PBEsol on HSE06 geometries predicts that Fe on Ga's site next to a vacancy of N in wurtzite GaN (space group P63mc) (charge +2, spin 2, about Cs symmetry, nucleus: Ga with 4 N at 1.94 to 1.96 Å, 3.2 Å from the atom with the most spin, mean of 2 alike) (remark: the isotropic part lacks core polarization) has a gallium-69 contact hyperfine constant of 16.8 MHz and a ⁶⁹Ga anisotropic hyperfine parameter b (A∥ = a + 2b) of 1.74 MHz.

r2SCAN on HSE06 geometries predicts that a Ga vacancy (V_Ga) in β-gallium sesquioxide (charge +1, spin 1, on the Ga site with 4 O at a mean 1.84 Å, about C1 symmetry, nucleus: Ga with 4 O at 1.80 to 1.99 Å, 6.39 Å from the atom with the most spin) (remark: a lower, rearranged state exists; the state is in doubt; the isotropic part lacks core polarization; in a test radical the isotropic part was over 25% off the all-electron value) has a gallium-69 contact hyperfine constant of -18.5 MHz and a ⁶⁹Ga anisotropic hyperfine parameter b (A∥ = a + 2b) of 0.70 MHz.

r2SCAN on HSE06 geometries gives Tc substituting for Ga in indium gallium zinc oxide InGaZnO4 (space group P2/m) (Ga and Zn ordered in rows, charge +3, spin 1/2, about Cs symmetry, nucleus: Ga with 5 O at 1.84 to 2.09 Å, 3.44 Å from the atom with the most spin, mean of 2 alike) (remark: the isotropic part lacks core polarization; in a test radical the isotropic part was over 25% off the all-electron value) a gallium-69 contact hyperfine constant of 9.72 MHz and a ⁶⁹Ga anisotropic hyperfine parameter b (A∥ = a + 2b) of 0.62 MHz.

DD-PBE0 on HSE06 geometries predicts that a N interstitial (N_i) in gallium monoarsenide (charge 0, spin 1/2, about C2v symmetry, nucleus: Ga with 1 N at 1.92 Å and 3 As at 2.42 to 2.56 Å, 3.01 Å from the atom with the most spin, mean of 2 alike) (remark: the isotropic part lacks core polarization) has a gallium-69 contact hyperfine constant of 150 MHz and a ⁶⁹Ga anisotropic hyperfine parameter b (A∥ = a + 2b) of 5.44 MHz.